Crystal, Symmetry, Case, Theory, Remark, Maximum binding energy among the configurations examined (attraction positive) [eV]
copper (Cu), "Fm-3m, No. 225", "Mo_Cu-B_i pair, 108-atom host supercell", RPBE on rescaled r2SCAN geometries, not checked against measurements; the lone B has another site of nearly the same energy, 0.737